Formula & Space group & Method & Elastic tensor component C44 [GPa] & Highest Γ-point phonon frequency of the simulation cell [cm-1] & Polycrystalline Poisson's ratio ν (Hill average) & Longitudinal wave velocity of the polycrystalline aggregate [km s⁻¹] & v_t (polycrystal) [km s⁻¹] & θ_D from elastic constants [K] \\
\hline
Au8In & I4/mmm & PET-MAD-S 1.6 (machine-learned potential) & 19.91 & 119.2 & 0.424 & 2.796 & 1.013 & 130.2 \\